[PBE+D3(BJ)] hexagonal GaS, 2D sheet, 1 layer: valence band maximum below the vacuum level = 6.26 eV [experiment: GaS (P63/mmc): ionisation energy 6.5 eV]
[PBE] monoclinic BaSeS (Cc) (remark: doubtful): low-frequency dielectric constant = 11.8
[r2SCAN] W, substitutional Nb impurity, 6.25% Nb: average DOS within approximately ±0.4 eV of the Fermi level = 0.402 states/eV per atom
[PBE] monoclinic ordered Ga0.5Al1.5O3 (Cm), neutral Al vacancy (site 3 of 3), 30-atom cell, from the pure elements: ΔE_f = 12.16 eV